{"compound": "transition state of the gas-phase ligand exchange Co(Me-amd)2 + SiH2Cl2 → Co(Me-amd)Cl + SiH2ClN(C(CH3)(NCH3))(CH3)", "system": "quartet path, step 2 of 2; Me-amd: N,N'-dimethylacetamidinate", "method": "ωB97X-D3(BJ)", "Co-N internuclear distance for the bond broken in going from reactants to products [Å]": 2.00, "Mayer bond order of the Co–N bond broken in the reaction": 0.53, "Si-Cl internuclear distance for the bond broken in going from reactants to products [Å]": 2.33, "Mayer bond order of the Si–Cl bond broken in the reaction": 0.66, "Co-Cl bond distance (bond that forms during the reaction) [Å]": 2.36, "Mayer bond order (MBO) of the Co–Cl bond created during the reaction": 0.50}